Computed values

formula; symmetry; method; calculated band gap [eV]; experiment
BrCl3O; No. 4; rev-vdW-DF2; 1.22; -
Cs2NiSb2; Immm; hybrid DFT (HSE06); 0.00; -
Ag2CdO4; Pbcm; hybrid DFT (HSE06); 1.57; -
CsTe4; No. 14; hybrid DFT (HSE06); 0.90; -
Lu2BiOF7; Cm; hybrid DFT (HSE06); 6.60; -
LuSCl; No. 14; hybrid DFT (HSE06); 3.74; -
quicklime; No. 194; DFT (r2SCAN); 3.63; CaO (Fm-3m): band gap 6.9 eV (direct, optical)
CsBF4; P63mc; an optimally tuned hybrid with spin-orbit coupling; 13.24; -
Ta5Co8Ga3; No. 221; DFT (r2SCAN); 0.00; -
Tl3YI6; R3; hybrid DFT (HSE06); 3.60; -
Hf2Rh2SiTe; No. 115; hybrid DFT (HSE06); 1.28; -
TlLu(SO4)2; No. 164; hybrid DFT (HSE06); 6.73; -